Simulation summary

Crystal, Space group, Case, Method, Remark, Result
Al3YN4, "Pm, No. 6", with the lattice vectors of InAl3N4, GW (G0W0@PBE), -, calculated band-gap energy 3.5 eV
Sr2CoVO6, Cm, -, r²SCAN, -, maximum local spin moment 2.960 μB
ScAl5N6, C2/m, +1% uniaxial strain along [010], PET-OMat-S+D3(BJ) (machine-learned potential), -, strain energy per atom 1.243 meV per atom; uniaxial stress σ (positive in tension) 4.587 GPa
GeSi2O6, "C2, No. 5", -, r²SCAN, -, volume 13 Å³/atom
Al2NiPt, "P2_1, No. 4", -0.8% biaxial strain parallel to (010), MACE-MPA-0 (machine-learned potential), -, volume 14 Å³/atom
InGaTe2, P-6m2, -, PBEsol+D3(BJ), -, volume 30 Å³/atom
Cd2HgS2Se, P3m1, -, PBE, doubtful: the gap is so narrow that the bands may be crossed or inverted, calculated band-gap energy 0.1 eV
Pt2CoSi6, "I4/mmm, No. 139", -, SCAN, -, average DOS within approximately ±0.2 eV of the Fermi level 0.160 states/eV per atom